Computed values

Q: What does HSE06 hybrid DFT give for a B–Mn defect pair (BGa–MnGa) in wurtzite gallium mononitride (charge 0, spin 2, about C1 symmetry, nucleus: Ga with 4 N at 1.93 to 1.96 Å, 3.28 Å from the atom with the most spin) (remark: the isotropic part lacks core polarization)?
A: The Fermi contact term for ⁶⁹Ga is 13.8 MHz and the axial hyperfine coupling constant b of ⁶⁹Ga (with A∥ = a + 2b) is 0.97 MHz.